First-principles data

Ti6WIn (space group R-3m)
functional: r²SCAN
NN Ti–W separation: 2.64 Å
smallest titanium–titanium separation d_min: 2.69 Å
NN Ti–In separation: 2.92 Å

monoclinic SrZnF₄ (space group #14)
functional: r²SCAN
NN Zn–F separation: 1.98 Å
NN Sr–F separation: 2.42 Å